DFT results

HSE06+D3(BJ) predicts that C₁₂H₄N₄S₃ (Pna2₁) has a calculated band gap of 1.9 eV. AM05 gives Ce₂Co₂GeH₂Si (P4mm) a calculated band gap of 0.0 eV. mBJ predicts that Bi₂O₉Si₃ (P6₃/m) has a calculated band gap of 5.0 eV. r2SCAN meta-GGA predicts that NbMoN2 (R-3m) (at 9 GPa) has a calculated band gap of 0.0 eV. rev-vdW-DF2 gives Br₃OW (C2/m) a calculated band gap of 0.0 eV. vdW-DF-cx gives a sheet of Ge2SeTe a calculated band gap of 0.8 eV. r²SCAN0 predicts that BInLi₂S₄ (Aem2) has a calculated band gap of 4.3 eV. DFT (PBEsol) predicts that Cu₂MgSSe₃Si (Cm) (under biaxial strain of +1.6% in the (001) plane, other dimensions fixed) has a calculated band gap of 0.9 eV. In the lab, V3Ge (Pm-3n) shows a band gap of 0 eV (A15, a metal, no gap). HISS predicts that A15 V3Ge (Pm-3n) has a calculated band gap of 0.0 eV. DFT (PBEsol) gives CaNiSn (P4/nmm) (-1% uniaxial deformation along [001]) a calculated band gap of 0.0 eV. HSE06 hybrid DFT gives CrFeV₂ (Fm3̄m) ([110]–[001] shear strain: +4.5%) a calculated band gap of 0.0 eV. optB88-vdW predicts that Co₃Ni₂Rh (Amm2) has a calculated band gap of 0.0 eV.